Simulation summary

compound & space group & case & theory & remark & result \\
\hline
monoclinic Al$_4$Mo & Cm & - & optB88-vdW//rev-vdW-DF2 & - & formation energy from the elements -0.26 eV atom⁻¹ \\
bare Ru(0001) & - & ordered monolayer of the phosphonic acid C12H11O3P (R-PO(OH)2 → RPO3H* + ½ H2, R = biphenyl-4-yl), 3.97 molecules per nm², 2 per cell & rev-vdW-DF2 & not checked against measurements & ΔE$_{rxn}$ per molecule (vs uncoated surface + gas, negative if favourable) -2.67 eV; monolayer formation energy per unit area from the uncoated surface and the gas (negative if favourable) -10.6 eV/nm²; φ (uncoated substrate) 5.36 eV \\
ring-opening step cyclo[CCHCHCHCH]* → CHCHCHCHC* on Al/Rh-terminated RhAl(110) & - & - & harmonic transition-state theory on r2SCAN+rVV10//rev-vdW-DF2 & the same calculation in rev-vdW-DF2 missed its lab check on barriers; the saddle has no imaginary mode on a rigid slab & log10 k$_{fwd}$ (s⁻¹) at 200 °C 1.9; log10 k$_{fwd}$ (s⁻¹) at 300 °C 3.8; log10 k$_{fwd}$ (s⁻¹) at 400 °C 5.2; base-10 logarithm of the reverse reaction rate constant in s⁻¹ at 300 °C 7.1 \\
hexagonal vanadium disilicide & P6$_2$22 & oxygen atoms inserted at random interstitial positions, N$_{defects}$/N$_{sites}$ = 3.2/100, static ions, directional average & LDA + Kubo-Greenwood on PBEsol geometries & not checked against measurements; the host has few or slow carriers, so it may be off severalfold; the interstitials may not be on their most stable site; another site could change it twofold or more & residual electrical resistivity 136 μΩ-cm; residual resistivity per unit defect concentration 43 μΩ cm per % of sites \\
Al on In's site in free-standing monolayer InSe & - & - & r2SCAN+rVV10 & the carrier is lower when delocalised; such values missed their lab check & (2+/+) level relative to the valence band maximum -0.91 eV; (2+/+) level's depth below the conduction band minimum 2.99 eV; (+2/+1) transition level referenced to vacuum -7.18 eV \\
bare monoclinic ZrO2(-111) & - & top Zr atom (originally bonded to 6 O) carrying 2 tfac (the surface has 2 H on its O atoms; tfac = trifluoroacetylacetonate), 1.33 nm² cell & r2SCAN+rVV10 & a state may be metastable; crowded by its periodic images & QTAIM charge of the Zr atom 2.71 e; total ligand charge by Bader partitioning -1.58 e; distance the Zr atom is displaced outwards 0.06 angstrom; bond length from the Zr atom to its nearest bonded surface atom 2.04 angstrom; remaining surface coordination of the Zr atom, ligands excluded 5 \\
gas-phase oxidative addition Ru(chd)(CO)2 + CH4 → RuH(CH3)(chd)(CO)2 & - & chd: 1,3-cyclohexadiene & ωB97M-V//ωB97X-D3(BJ) & this method missed its lab check on activation energies & enthalpy barrier at 298 K with respect to the free reactants on the singlet potential energy surface 56.9 kJ mol⁻¹ \\
loss of C$_2$H$_5$* from Zn(C$_2$H$_5$)* to leave Zn* on the Co(0001) facet & - & - & optB88-vdW//rev-vdW-DF2 & the same calculation in rev-vdW-DF2 missed its lab check & intrinsic activation energy of the surface step, from the adsorbed reactant 0.82 eV \\
the transition state of the gas-phase addition VOCl3 + N2H4 → V(NH2NH)(OH)Cl3 & - & singlet path & ωB97X-D3(BJ) & - & r_H–N (breaking bond) 1.29 angstrom; H–N Mayer BO (bond being broken) 0.38; interatomic distance R(V-N) of the incipient bond 2.06 angstrom; Mayer bond index for the forming V-N bond 1.31; interatomic distance R(H-O) of the incipient bond 1.19 angstrom; Mayer bond index for the forming H-O bond 0.50 \\
Si$_{0.5}$Ge$_{0.5}$(100)(2×1) with one H per dimer atom, after H-to-Cl exchange of 3.3 H/nm² & - & removal of one surface atom as GeCl4(g), cell area 1.23 nm² & RPBE//r2SCAN+rVV10 & not checked against measurements; an upper bound; one random arrangement of the alloy & removal energy at the easiest site found, with any ligands taken from the surface 6.62 eV \\
[SbCl$_5$]²⁻ dianion in the aqueous phase & - & square pyramidal, singlet & B3LYP-D4/C-PCM with no outer waters & - & highest harmonic vibrational frequency 284 1/cm \\
the gas-phase reaction MoOF4 + Si(NH2)(OSiH3)3 → MoO(NH2)F3 + SiF(OSiH3)3 & - & second reactant: a molecular model of an amino group on oxide; surface modeled: silicon oxynitride & transition-state theory with Eckart tunneling on ωB97M-V//ωB97X-D3(BJ) & not checked against measurements; overstated, as the saddle lies below the reactants & log₁₀ reaction probability per collision (100 °C, high-pressure limit) -6.1; log₁₀ reaction probability per collision (200 °C, high-pressure limit) -6.5; log₁₀ reaction probability per collision (300 °C, high-pressure limit) -6.7; log₁₀ reaction probability per collision (400 °C, high-pressure limit) -6.8 \\
hexagonal AlTi$_2$C & P6$_3$/mmc & Ag diffusing by the vacancy mechanism, on the Al sublattice, in a pair with one Al vacancy & r2SCAN & this method missed its lab check & extrinsic diffusion activation energy (fixed vacancy concentration) 0.74 eV \\
production of OH⁻ plus Sn(OH) by dissociative attachment of a free electron to vapor-phase Sn(OH)$_2$ & - & - & B2GP-PLYP-D3(BJ)//ωB97X-D3(BJ) & not checked against measurements & minimum energy thermochemically required for the reaction at 0 K 2.36 eV \\
Mo(110) surface with a 1/2 ML (2×1) oxygen overlayer in threefold sites & - & C atom (in C9H17N2Zr; bonded to H, 2 C and Zr; one of 5 alike) of reacted ZrCp(NMe2)3 (split into C9H17N2Zr (on Mo and O) and C2H6N (on Mo)), adsorbed at an areal density of 0.89/nm² & RPBE ΔSCF on r2SCAN+rVV10 geometries & not checked against measurements; other products may be lower & core-level C 1s binding-energy shift (relative to C bonded to H, 2 C and Zr in gaseous ZrCp(NMe2)3, after adding the adsorbate-free surface's work function) 0.06 eV \\
O vacancy decorated with 2 H atoms close to the a-Al$_2$O$_3$/bixbyite-In$_2$O$_3$(001) interface & - & in bixbyite In$_2$O$_3$, 0.0 Å from interface 1 & HSE06 & one site in one model; the passivant doesn't stay bonded at the defect; a nearby site is lower; a lower state of another sort isn't counted; its depth differs with its charge; not checked against measurements & binding energy (positive if bound) relative to 2 separate atoms of interstitial H 7.3 Å into the bixbyite In2O3 (Fermi level at the VBM of bixbyite In2O3) -1.35 eV; binding energy (positive if bound) relative to 2 separate atoms of interstitial H 7.3 Å into the bixbyite In2O3 (Fermi level at mid-gap of bixbyite In2O3) -1.35 eV \\
gaseous AlMe(acac) & - & name: (acetylacetonato)(methyl)aluminium & ωB97M-V//ωB97X-D3(BJ) & a ground state's spin is unsure & anion relaxation energy (E$_{relaxed}$ − E$_{neutral}$ geometry) -0.33 eV \\
LiCa2Ge3 & Pnnm & r2SCAN structure, axes c < a < b & PBEsol & - & a-axis ρ₀λ figure of merit in the constant-mean-free-path approximation 74.5 ×10⁻¹⁶ Ω m²; ρλ along the b axis at constant λ 561 ×10⁻¹⁶ Ω m²; product of bulk resistivity and electron mean free path for current along c, with constant mean free path 17.7 ×10⁻¹⁶ Ω m²; ρ·λ (constant-MFP model, with ρ taken as 3/Tr σ) 41.8 ×10⁻¹⁶ Ω m² \\
alpha-quartz silica & - & nearest-neighbor $\mathrm{Vac_{Si}}$–$\mathrm{H_{i}}$ pair, charge -1, C1 symmetry, local vibrational mode: the highest of 3, mainly a stretch of O-H & r2SCAN & may depend on the cell's size and k-points; rough, as the stretch pulls hard on its neighbours & harmonic frequency shift on replacing the defect's hydrogen with deuterium -504.6 1/cm; harmonic H/D frequency ratio with the defect's H replaced by D 1.316; ¹⁶O → ¹⁸O isotope shift of the harmonic frequency for an O atom 1.06 Å from the defect H atom -12.7 1/cm \\
the reactant complex of the gas-phase reaction Al(CH3)3 + Si(NH2)(OSiH3)3 → Al(CH3)2(NH2) + Si(CH3)(OSiH3)3 & - & singlet; second reactant: a molecular model of an amino group on oxide; surface modeled: silicon oxynitride & ωB97M-V//ωB97X-D3(BJ) & not checked against measurements & enthalpy change from the free reactants at 298 K -89.2 kJ mol⁻¹ \\
Si(100)-(2×1), with one H on each dimer atom & - & etch step (*Si)2(*SiH)SiH + H2(g) → (*Si)2SiH2 + *SiH2 (H2 breaking the Si-Si dimer bond), 1.18 nm² cell & RPBE//r2SCAN+rVV10 & not checked against measurements & binding energy of the reactant on the surface before reaction (negative if bound) 0.04 eV; product energy with respect to the separated reactants 0.09 eV \\
Al-segregated Cu(111)/Ru(0001) coincidence interface & - & areal solute density 1/0.72 nm⁻², commensurate 13:12 surface cells, θ = 16.1°, ε(Ru) = -2.7%, -2.7% & r2SCAN & this method missed its lab check; an idealized interface, with no sites tried inside the Ru; the conductor would break within itself first & solute-induced change in the work of separation per solute atom in the Rice-Wang model, solute on the Ru side after fracture (negative = embrittling) 0.73 eV; change in work of separation per area for cleavage that leaves the solute on ruthenium 0.16 J m⁻² \\
the reaction TiCp(NH)Cl* → TiCpNCl* + H* on N/Ti-terminated TiN(100) & - & - & harmonic transition-state theory on rev-vdW-DF2 & this method missed its lab check on barriers & log10 k$_{fwd}$ (s⁻¹) at 200 °C -1.8; log10 k$_{fwd}$ (s⁻¹) at 300 °C 0.7; log10 k$_{fwd}$ (s⁻¹) at 400 °C 2.5; log10 of the reverse rate constant in s⁻¹ at 300 °C, per site at unit coverages 8.4 \\
amorphous In-Ga-Zn oxide (In:Ga:Zn = 3:1:1) & - & Ga atom (bonded to 4 O; 3.99 Å from the defect) at an O vacancy (charge +2; the missing O was bonded to 1 In and 3 Zn; nearest metals Zn at 2.2 Å, Zn at 2.6 Å, In at 2.7 Å, Zn at 2.7 Å and Zn at 3.3 Å) & LAK on r2SCAN geometries & such values missed their lab check; a learned potential made the glass & ⁷¹Ga NMR quadrupolar coupling parameter C_Q -18.8 MHz \\